First-principles data

Crystal  Symmetry  Case  Functional  Remark  Result
Cd₃HgZn₄Se₈  R3m  at 4.5 GPa  PBEsol  doubtful: the gap is so narrow that the bands may be inverted  hole conductivity effective mass (directional harmonic mean) 0.160 mₑ
Y₃ScO₆  R-3  +2.25% biaxial strain in the (10-10) plane, other dimensions held  PBEsol  doubtful  hole conductivity effective mass (directional harmonic mean) 1.559 mₑ
Pb₅ZnSTe₅  P3m1  -  PBEsol  -  hole conductivity effective mass (directional harmonic mean) 0.815 mₑ
HfO₂  Pmn2₁  +1.12% shear strain between [100] and [010]  PBEsol  doubtful  hole conductivity effective mass (directional harmonic mean) 3.310 mₑ
TiGeO4  Cmmm  on the lattice of ZrGeO4  LDA  -  hole conductivity effective mass (directional harmonic mean) 1.748 mₑ
CuTaF₆  C2/m  -  rev-vdW-DF2  doubtful  hole conductivity effective mass (directional harmonic mean) 2.479 mₑ
CuBSeS  P-4  -  SCAN  -  hole conductivity effective mass (directional harmonic mean) 0.649 mₑ
Pb₂Mg₂SSe₃  P3m1  -  PBEsol  -  hole conductivity effective mass (directional harmonic mean) 0.567 mₑ
Cs₂UO₂Cl₄  C2/m  -  r2SCAN  doubtful  hole conductivity effective mass (directional harmonic mean) 6.435 mₑ
ordered Si₁.₅Ge₀.₅C  Cmc2₁  -0.5% uniaxial strain along [100]  r2SCAN  -  hole conductivity effective mass (directional harmonic mean) 0.545 mₑ; strain-induced change in total energy 0.352 meV/atom; stress along the uniaxial loading direction (positive for tension) -1.668 GPa
Mg₂CdZn₂Se₅  I-4m2  +2.4% uniaxial strain along [100]  r2SCAN  -  hole conductivity effective mass (directional harmonic mean) 0.466 mₑ; strain-induced change in total energy 2.528 meV/atom; stress along the uniaxial loading direction (positive for tension) 1.368 GPa
HgIn₂PbI₃Cl  P-1  P1 order with 47% unlike pairs  WC  -  hole conductivity effective mass (directional harmonic mean) 0.363 mₑ
YGaAl₂N₄  C2/m  -  PBEsol  -  hole conductivity effective mass (directional harmonic mean) 0.445 mₑ
Hf₂SnS₂Se₄  P3m1  at 2 GPa  r2SCAN+D3(BJ)  -  hole conductivity effective mass (directional harmonic mean) 0.292 mₑ
BTe  Fmm2  +3.38% shear strain between [010] and [100]  GLLB-SC  doubtful  hole conductivity effective mass (directional harmonic mean) 0.290 mₑ
KLaTi₂O₆  Fm-3m  -  PBEsol  doubtful  hole conductivity effective mass (directional harmonic mean) 1.209 mₑ
ordered In₀.₇₅Al₀.₂₅P  Cm  -  PBEsol  -  hole conductivity effective mass (directional harmonic mean) 0.241 mₑ
TlHBr₂  I4/mcm  -  LDA  -  hole conductivity effective mass (directional harmonic mean) 0.630 mₑ
Sn₂H₂Cl₄  P2₁/c  at 1.5 GPa  rVV10  -  hole conductivity effective mass (directional harmonic mean) 1.366 mₑ
anticotunnite Li₂O  -  +1.5% uniaxial strain along [001], other dimensions held  mBJ  doubtful  hole conductivity effective mass (directional harmonic mean) 1.918 mₑ
BeZn3Te3S  R3m  -  PBEsol  -  hole conductivity effective mass (directional harmonic mean) 0.300 mₑ
Cd₃Zn₃SeTe₅  P3m1  -  r2SCAN+rVV10  -  hole conductivity effective mass (directional harmonic mean) 0.279 mₑ
SrTa2Sb2O11  Cm  -  PBEsol  doubtful  hole conductivity effective mass (directional harmonic mean) 6.036 mₑ
MnCoF₆  R-3  -  r2SCAN  not the ground state; doubtful  hole conductivity effective mass (directional harmonic mean) 4.894 mₑ